Calculated properties

Task: estimate the r2SCAN result for Cd1 Pb1 S1 Se1 (P6<sub>3</sub>mc) (on the lattice of HgCdSSe) (remark: without LO-TO splitting).
Answer: ω<sub>max</sub>(Γ) 335 cm^-1

Q: What does MACE-MPA-0 (machine-learned potential) give for Ba1 N1 Ru1 (P4<sub>2</sub>/mmc)?
A: The second-order elastic constant C<sub>44</sub> is 20.59 GPa, the Hill-averaged Poisson ratio is 0.322, the longitudinal sound velocity v<sub>l</sub> (polycrystalline) is 3.768 km s⁻¹, the polycrystalline transverse sound velocity is 1.931 km s⁻¹ and the Debye temperature Θ<sub>D</sub> from the average sound velocity is 232.9 K.